{"compound": "SrNiF4", "system": "(010) film, about 7 Å thick (on the ordered crystal's own axes), with Br for the outermost F", "method": "PBEsol+DMFT", "maximum dynamically screened moment of a d shell in the paramagnetic state [μB]": 1.913, "largest unscreened (instantaneous) d-shell local moment [μB]": 1.936}